DFT results

With GGA-PBEsol, we obtain for ordered Cs<sub>0.5</sub>Rb<sub>0.5</sub>LiHgTe<sub>2</sub> (Cmm2) a lowest optical phonon at the zone centre (negative if imaginary) of 14.70 cm⁻¹, a mean electronic relative permittivity of 6.013 and a long-wavelength refractive index (mean over directions) of 2.452.